crystal	space group	case	method	remark	result
wurtzite Al0.67Sc0.33N in which Zn replaces 8.33% of the cations and O replaces 8.33% of the anions	-	unstressed single-domain crystal, disorder represented by a single Al28Sc16Zn4N44O4 quasirandom cell	r2SCAN	the same calculation in r2SCAN+rVV10 missed its lab check	piezoelectric constant d33 28.6 pm/V; piezoelectric constant d31 -9.7 pm/V; piezoelectric constant d15 -2.1 pm/V; piezoelectric constant d33,f of a clamped film (along c) 15.53 pm/V
3-monolayer-thick MoSe2 film stacked AbA/BcB/AbA	-	anions in capital letters, lowest plane first, field D/ε0 applied along the stacking axis, positive bottom to top, atoms not allowed to move, steps give the vacuum over the slab relative to that under it, omitting the drop the field alone would produce	r²SCAN+rVV10	not checked against measurements	electrostatic potential step at -2 V/nm -3347.0 mV; electrostatic potential step at -1 V/nm -1673.5 mV; electrostatic potential step at -0.4 V/nm -669.4 mV; electrostatic potential step at 0 V/nm 0.0 mV; electrostatic potential step at 0.4 V/nm 669.4 mV; electrostatic potential step at 1 V/nm 1673.5 mV
TS2 structure on the Si–Ge cleavage pathway of SiH2(OH)-GeH3 (a molecular model of SiGe) reacting with HF in water	-	3 further explicit waters, etchant at 1 mol/L, associative path; at this point: Si-Ge breaks	B3LYP-D4/C-PCM	-	Si-Ge distance (bond to the leaving group) 3.373 Å; magnitude of the imaginary frequency 66 cm-1
ZnInGaO4	R3m	Er_Zn	DD-RSH-CAM	a further charge may be stable; this method missed its lab check	highest stable charge 1 e; lowest stable charge 0.00 e
cubic Sc2O3	Ia-3	vacancy of O next to a vacancy of Sc, in its lowest form at each charge	HSE06	not checked against measurements	lowest principal value of the elastic dipole (positive if it expands the crystal) (charge -1, Fermi level at the valence band top) 0.2 eV; middle principal value of the elastic dipole (positive if it expands the crystal) (charge -1, Fermi level at the valence band top) 8.9 eV; highest principal value of the elastic dipole (positive if it expands the crystal) (charge -1, Fermi level at the valence band top) 10.2 eV
SiClF2 on the Co/Si-terminated (110) surface of CoSi2	-	-	rev-vdW-DF2	this method missed its lab check	formation energy (against HF(g), SiH4(g), HCl(g) and H2(g)) -4.23 eV
Σ11 (441)/(-2-25)[1-10] asymmetric tilt grain boundary in CsCl-type RuAl	-	-	RPBE	not checked against measurements	grain boundary energy 1.559 J/m²
amorphous In-Ga-Zn oxide (In:Ga:Zn = 1:1:2)	-	O atom (of a hydroxyl; neighbours Zn at 1.97 Å (which has 4 O), In at 2.13 Å (6 O); H at 0.986 Å; 0.99 Å from the defect) at interstitial H (charge +1; as a hydroxyl; nearest metals Zn at 2.6 Å, In at 2.6 Å, In at 2.8 Å, Zn at 2.8 Å and Ga at 3.0 Å), 1 eV broadening, energy scale calibrated to ZnO's measured peak	r²SCAN with half a core hole	such values missed their lab check; a learned potential made the glass	onset of the O K-edge absorption (where the cross-section reaches 0.25 Mb) 532.90 eV; centroid of the O K-edge absorption (over 528 to 548 eV) 540.06 eV; peak energy of the O K-edge absorption (1st of 3 peaks) 536.9 eV; peak energy of the O K-edge absorption (2nd of 3 peaks) 540.4 eV; peak energy of the O K-edge absorption (3rd of 3 peaks) 546.3 eV
Nb2N	P-31m	Co on N's site, the lowest of the inequivalent sites	optB86b-vdW on r²SCAN geometries	not checked against measurements	solution energy (against bulk Co and N2) 5.57 eV
ZrO2:Pb (Pca2₁, 3.12% cation-site substitution, 1.56% of O sites vacant for charge balance)	-	fully relaxed, single Zr31PbO63 SQS	PBEsol	not checked against measurements	mean optical permittivity 5.59
amorphous SiO2 film surface with an areal OH density of 4.1/nm²	-	reaction Hthd → thd* + H* (by O-H scission, opening one of the surface's Si-O bonds; Hthd = 2,2,6,6-tetramethyl-3,5-heptanedione (enol)), surface cell area 1.45 nm²	optB88-vdW//r²SCAN+rVV10	r2SCAN+rVV10 missed its lab check on barriers; one patch of a glass that a learned potential made; the slab has a lower form	activation barrier (from the adsorbed state) 1.41 eV; transition-state energy (relative to the separated reactants) -0.12 eV
pristine hexagonal La2O3(0001)	-	C atom (in C3H9Si; bonded to 3 H and Si, and to La of the surface) of the adsorbed product of the step SiMe3(NMe2) → SiMe3* + NMe2*, coverage 0.83 × 10¹⁴ cm⁻²	r²SCAN ΔSCF on r²SCAN+rVV10 geometries	its lab check passed, but had no case like this; the product may have lower forms; a little less sure, as it converged slowly	core-level C 1s binding energy (from the vacuum level of the adsorbate-free surface, calibrated to one measured line) 288.87 eV